Computed values

According to r2SCAN+rVV10, SrMg₂Sb₂ (space group P3̄m1) has a wavenumber of the lowest optical phonon at the Γ point of 78 1/cm, a maximum phonon frequency ω_max at Γ (with NAC) of 265 1/cm and a mean infrared-active phonon frequency of 139 1/cm. According to r2SCAN+rVV10, β-Li2SO4 (space group P21/c) has a wavenumber of the lowest optical phonon at the Γ point of 74 1/cm and a maximum phonon frequency ω_max at Γ (with NAC) of 1232 1/cm. According to r2SCAN+rVV10, CdAsS3 (space group C2/m) has a wavenumber of the lowest optical phonon at the Γ point of 30 1/cm and a maximum phonon frequency ω_max at Γ (with NAC) of 444 1/cm. According to r2SCAN+rVV10, spinel Y₂CdSe₄ has a wavenumber of the lowest optical phonon at the Γ point of 47 1/cm and a highest phonon frequency of 246 1/cm. According to r²SCAN, AcB₆ (space group Pm3̄m) has a wavenumber of the lowest optical phonon at the Γ point of 206 1/cm and a highest Γ-point phonon frequency without LO–TO splitting of 1190 1/cm. At the r2SCAN+rVV10 level, CsGaS₂-mC16 shows a wavenumber of the lowest optical phonon at the Γ point of 38 1/cm and a maximum phonon frequency ω_max at Γ (with NAC) of 393 1/cm. According to r2SCAN+rVV10, K₄CdSb₂ (space group R3̄m) has a wavenumber of the lowest optical phonon at the Γ point of 26 1/cm and a maximum phonon frequency ω_max at Γ (with NAC) of 232 1/cm. At the r2SCAN+rVV10 level, CdZnGeSe₄ (space group I4̄) shows a wavenumber of the lowest optical phonon at the Γ point of 63 1/cm and a maximum phonon frequency ω_max at Γ (with NAC) of 297 1/cm. At the r2SCAN+D4 level, ThNF (space group P-3m1) shows a wavenumber of the lowest optical phonon at the Γ point of 30 1/cm, a maximum phonon frequency ω_max at Γ (with NAC) of 641 1/cm and a minimum eigenvalue of the static dielectric tensor of 10.91. At the r2SCAN+rVV10 level, RbNa2Nb3O9 (space group P3c1) shows a wavenumber of the lowest optical phonon at the Γ point of 67 1/cm and a maximum phonon frequency ω_max at Γ (with NAC) of 915 1/cm. According to r2SCAN+rVV10, SbSeBr (space group Pnma) has a wavenumber of the lowest optical phonon at the Γ point of 22 1/cm and a maximum phonon frequency ω_max at Γ (with NAC) of 225 1/cm. At the r2SCAN+rVV10 level, NaSnAs (space group P63mc) shows a wavenumber of the lowest optical phonon at the Γ point of 37 1/cm and a maximum phonon frequency ω_max at Γ (with NAC) of 227 1/cm. At the r2SCAN+rVV10 level, ZnICl (space group P3₁) shows a wavenumber of the lowest optical phonon at the Γ point of 29 1/cm, a maximum phonon frequency ω_max at Γ (with NAC) of 305 1/cm and a mean infrared-active phonon frequency of 95 1/cm. According to r2SCAN+rVV10, ZnIn₂Br₄ (space group P2₁) has a wavenumber of the lowest optical phonon at the Γ point of 13 1/cm, a maximum phonon frequency ω_max at Γ (with NAC) of 238 1/cm and a mean infrared-active phonon frequency of 18 1/cm. According to r2SCAN+D4, YSeF (space group Cmcm) has a wavenumber of the lowest optical phonon at the Γ point of 66 1/cm and a maximum phonon frequency ω_max at Γ (with NAC) of 521 1/cm. According to r2SCAN+rVV10, LuThO3Br (space group P4/nmm) has a wavenumber of the lowest optical phonon at the Γ point of 43 1/cm, a maximum phonon frequency ω_max at Γ (with NAC) of 603 1/cm and a minimum eigenvalue of the static dielectric tensor of 9.02. According to r2SCAN+rVV10, Zn₂(NH₂)F₃ (space group C2) has a wavenumber of the lowest optical phonon at the Γ point of 72 1/cm, a maximum phonon frequency ω_max at Γ (with NAC) of 3520 1/cm and a mean infrared-active phonon frequency of 104 1/cm. At the r2SCAN+rVV10 level, LiMg₂SbTe (space group P3m1) shows a wavenumber of the lowest optical phonon at the Γ point of 71 1/cm, a maximum phonon frequency ω_max at Γ (with NAC) of 319 1/cm and a mean infrared-active phonon frequency of 136 1/cm. According to r²SCAN, YRh₂B₂C (space group I4/mmm) has a wavenumber of the lowest optical phonon at the Γ point of 105 1/cm and a highest Γ-point phonon frequency without LO–TO splitting of 1270 1/cm. According to r2SCAN+rVV10, CsCu₂ICl₂ (space group P2₁/m) has a wavenumber of the lowest optical phonon at the Γ point of 36 1/cm and a maximum phonon frequency ω_max at Γ (with NAC) of 245 1/cm. At the r2SCAN+rVV10 level, Be₂AlF₇ (space group P2₁) shows a wavenumber of the lowest optical phonon at the Γ point of 59 1/cm and a maximum phonon frequency ω_max at Γ (with NAC) of 970 1/cm. According to r2SCAN+rVV10, BaHgS₂ (space group Pmc2₁) has a wavenumber of the lowest optical phonon at the Γ point of 22 1/cm and a maximum phonon frequency ω_max at Γ (with NAC) of 363 1/cm. At the r2SCAN+rVV10 level, Ba₂As (space group I4/mmm) shows a wavenumber of the lowest optical phonon at the Γ point of -28 1/cm and a highest Γ-point phonon frequency without LO–TO splitting of 143 1/cm. At the r2SCAN+rVV10 level, Rb₂GeI₂Br₂ (space group Fmm2) shows a wavenumber of the lowest optical phonon at the Γ point of 34 1/cm, a maximum phonon frequency ω_max at Γ (with NAC) of 176 1/cm and a mean infrared-active phonon frequency of 66 1/cm.